formula & space group & method & result \\
\hline
Hf1 O8 Ti2 W1 & C222, No. 21 & DFT (LDA) & net magnetic moment 0.1 μB/atom \\
TaTi3Si4 & Pm & DFT-PBE & volume 15 Å³/atom \\
ordered Cd$_2$Ge$_{0.5}$Si$_{0.5}$O$_4$ & P3m1, No. 156 & AM05 & volume 14 Å³/atom \\
Bi1 Fe2 La1 O6 & R3, No. 146 & PET-OMat-S+D3(BJ) (machine-learned potential) & lowest optical phonon at the zone centre (negative if imaginary) 91.32 cm⁻¹ \\